The neutral V_Zn defect in monoclinic SrZn2F6 (space group C2/m) (periodic cell with 36 atoms) was studied in r²SCAN (remark: doubtful), where its total spin moment ms of the cell equals 2 μ_B.
BaMnCoP2 (space group I-4m2) was studied in r²SCAN, where its unit-cell edge length a equals 3.802 Å, its cell parameter along the c axis equals 12.41 Å, its crystallographic density Dx equals 5.798 g/cc, its average nearest-neighbor distance equals 2.429 Å and its average distance from Co to its 4 nearest neighbors equals 2.198 Å.
Within HSE, a film, in (110) orientation, of MgRuGa (with a thickness of about 14 Å) is found to have a calculated E_gap of 0.00 eV.
Within PBEsol+D3, a sheet of Sn2SSe3 (space group Pmn21) (1 layer) (remark: doubtful: it includes the strain energy of another functional's geometry) is found to have an E_form of -0.31 eV/atom.
tetragonal Pt8Ge (space group I4/mmm) was studied in r2SCAN+SOC (remark: doubtful: it includes the strain energy of another functional's geometry), where its E_form equals -0.06 eV/atom.
The (110) surface of HfZrTi2N4 (space group P4mm) (4.4 Å film) was studied in HSE (remark: doubtful: it includes the strain energy of another functional's geometry), where its γ_surf equals 1.47 J m⁻².
Measurements on MgTe (phase not stated) find a band gap of 3.6 eV. Within HSE, B8 magnesium telluride is found to have a calculated largest energy gap near the Fermi level of 1.505 eV and a calculated E_LUMO − E_HOMO of 1.505 eV.
Within r²SCAN, trigonal Ga3AlP2Sb2 (space group P3m1) is found to have an atomic volume of 24.5 A^3/atom.
The (100) face of tetragonal Mo2RuNi (space group I4/mmm) (film thickness 7.6 Å) was studied in GGA-PBEsol, where its density of states N(E) averaged over approximately EF ± 0.2 eV equals 0.902 states/eV per atom.
Pd7Au2 (space group C2/m) was studied in GGA-PBEsol, where its S-wave velocity of the polycrystalline material equals 1.935 km/s and its Debye temperature from elastic constants equals 263.3 K.
The (100) face of orthorhombic InAlO3 (space group Pnma) (film thickness 5.2 Å) was studied in r²SCAN, where its ionisation energy equals 6.57 eV.
Within HSE, the (001) face of orthorhombic Hf2CrN3 (space group Immm) (film thickness 18.4 Å) is found to have a net spin moment of 0.52 μB per atom.